First-principles data

compound & symmetry & theory & compression modulus [GPa] \\
\hline
CBTS (BaCu₂SnS₄) & Ama2, No. 40 & r2SCAN+rVV10 & 54 \\
YAuPb & F4̄3m, No. 216 & LDA & 90 \\